Simulation summary

r²SCAN+rVV10 gives Zn substitutional at the Sn site of freestanding single-layer 1T-SnSe2 (remark: a lower bound, as the guest's own compounds aren't counted; not checked against measurements) a formation enthalpy of the neutral defect, ΔH_f(q = 0), Sn-rich, Zn chemical potential set by hcp Zn of 1.23 eV and a formation enthalpy of the neutral defect, ΔH_f(q = 0), Se-rich, Zn chemical potential set by hcp Zn of 0.12 eV.
r²SCAN+rVV10 predicts that one H2O molecule in organosilicate glass (SiCOH) with one methyl group to three Si (modelled as Si30C10O55H30) (at one cell's bottleneck, in a ring of 13 Si and 13 O atoms, centred 1.35 Å from the nearest atom of the undisturbed glass, closest contact H to O 1.80 Å, at the transition state) (remark: the glass is a bond-switching model; one of the path's saddles is unconfirmed, so the barrier may be too low; a lower path may be missing) has a net AIM charge on the molecule of -0.01 e, a length of the molecule's longest bond of 0.971 Å, a max. glass-atom displacement of 1.47 Å and an E_strain (glass) of 0.31 eV.